Simulation summary

| Formula | Symmetry | Case | Theory | Result |
|---|---|---|---|---|
| monoclinic HfO2 | P21/c | La on Hf's site next to Ta on Hf's site, charge +1, spin 1/2, about C1 symmetry, nucleus: Hf with 7 O at 2.03 to 2.28 Å, 3.89 Å from the atom with the most spin | HSE06 hybrid DFT | integrated spin magnetization in the atom's Voronoi volume 0.004 electrons; net p-electron spin within the atom's projector augmented-wave sphere 0.001 electrons; d-orbital spin population in the atom's PAW sphere 0.002 electrons |
| 4H-silicon carbide | P6₃mc | Si-on-C antisite defect paired with Mg on the Si site, 4H polytype, charge +3, spin 1/2, on the quasi-cubic site of C and the quasi-cubic site of Si, about Cs symmetry, nucleus: C with 4 Si at 1.83 to 1.89 Å, 1.83 Å from the atom with the most spin, mean of 2 alike | r²SCAN on HSE06 geometries | integrated spin magnetization in the atom's Voronoi volume 0.046 electrons |